First-principles data

* MnP-type WP (space group Pnma): PET-OMat-S (machine-learned potential) formation enthalpy -0.4 eV per atom
* spinel ZnGa₂O₄, neutral Zn vacancy defect (v_Zn), 28-atom cell: SCAN total magnetic moment per cell 2 μB, maximum local spin moment 0.434 μB